Calculated properties

amorphous indium gallium zinc oxide with an atomic ratio of In:Ga:Zn = 3:2:1, O atom (of a hydroxyl; neighbours Zn at 2.14 Å (which has 5 O), In at 2.18 Å (5 O), In at 2.36 Å (6 O), In at 2.50 Å (6 O); H at 0.978 Å; 0.98 Å from the defect) at interstitial H (charge +1; as a hydroxyl; nearest metals In at 2.3 Å, In at 2.5 Å, In at 2.6 Å, Zn at 2.7 Å and In at 2.8 Å), broadened by 1 eV, energy scale aligned to the experimental peak of ZnO by r²SCAN with a full core hole (remark: such values missed their lab check; a learned potential made the glass) -> onset of the O K-edge absorption (where the cross-section reaches 0.25 Mb) 533.46 eV, centroid of the O K-edge absorption (over 528 to 548 eV) 539.49 eV, peak energy of the O K-edge absorption (1st of 3 peaks) 537.9 eV, peak energy of the O K-edge absorption (2nd of 3 peaks) 540.9 eV, peak energy of the O K-edge absorption (3rd of 3 peaks) 546.1 eV
reaction Mo((CH3)3CN)2(N(CH3)2)2* → Mo((CH3)3CN)2(N(CH3)2)* + N(CH3)2* on Mo(321) precovered with 1.8 (CH3)3CN per nm², 1.67 nm² surface supercell by r²SCAN+rVV10//rev-vdW-DF2 (remark: the same calculation in rev-vdW-DF2 missed its lab check on clean surfaces' barriers; it may split as it lands) -> activation barrier from the adsorbed reactant 0.18 eV
clean Co(0001), C atom (in C7H10Pt; bonded to H, 2 C and Pt) of reacted Pt(MeCp)Me3 (split into C7H10Pt (on Co) and 2 × CH3 (on Co)), 1.19 nm⁻² coverage by r²SCAN ΔSCF on r²SCAN+rVV10 geometries (remark: not checked against measurements; other products may be lower) -> core-level C 1s binding-energy shift (relative to C bonded to H, 2 C and Pt in gaseous Pt(MeCp)Me3, C-C 1.43 Å, C-Pt 2.33 Å, after adding the adsorbate-free surface's work function) -0.80 eV, initial-state part of the C 1s shift (relative to C bonded to H, 2 C and Pt in gaseous Pt(MeCp)Me3, C-C 1.43 Å, C-Pt 2.33 Å, after adding the adsorbate-free surface's work function) 1.59 eV, final-state (screening) part of the C 1s shift (relative to C bonded to H, 2 C and Pt in gaseous Pt(MeCp)Me3, C-C 1.43 Å, C-Pt 2.33 Å, after adding the adsorbate-free surface's work function) -2.39 eV
Pca2₁ Hf0.5Zr0.5O2 with 6.25% Sc on cation sites and 3.12% H on anion sites, fully relaxed, one Hf15Zr15Sc2O62H2 special quasirandom structure (SQS), single-domain, x_1 along the long axis and x_3 along P, with P referenced to fluorite by HSE06 (remark: not checked against measurements) -> piezoelectric constant e33 -1.18 C/m², piezoelectric constant e31 -1.76 C/m², piezoelectric constant e32 -1.51 C/m², piezoelectric constant e15 -0.30 C/m², piezoelectric constant e24 0.50 C/m²